{"formula": "Al/Sc-terminated Al3Sc(111) with adsorbed CO", "xc": "RPBE//rev-vdW-DF2", "remark": "the same calculation in rev-vdW-DF2 missed its lab check on binding energies; some starts fell apart, so it may be short-lived", "Gibbs adsorption energy within the harmonic approximation at 200 °C and 10 Pa [eV]": 0.31, "Gibbs adsorption energy within the harmonic approximation at 300 °C and 10 Pa [eV]": 0.53, "Gibbs adsorption energy within the harmonic approximation at 400 °C and 10 Pa [eV]": 0.75}
{"formula": "Li2RhAl", "sg": "F-43m, No. 216", "xc": "PBEsol", "remark": "not checked against measurements", "ρ₀λ product (constant mean free path approximation) [×10⁻¹⁶ Ω m²]": 9.50}
{"formula": "gaseous Nb(NtBu)(OH)2", "case": "name: (tert-butylimido)dihydroxoniobium", "xc": "ωB97M-V//ωB97X-D3(BJ)", "Nb 4d AO contribution to the excess-electron MO (optimized anion) [%]": 57, "Nb 5s AO contribution to the excess-electron MO (optimized anion) [%]": 39, "r.m.s. radius of the attached electron's orbital in the geometry-optimised anion [Å]": 1.9}
{"formula": "amorphous In-Ga-Zn oxide (In:Ga:Zn = 4:2:3)", "case": "O atom (bonded to 2 In, 1 Ga and 1 Zn at 1.91 to 2.26 Å), defect-free, quenched sample 1", "xc": "r²SCAN", "remark": "such values missed their lab check; a learned potential made the glass", "oxygen-17 quadrupolar coupling C_Q [MHz]": 2.92, "quadrupolar asymmetry": 0.69}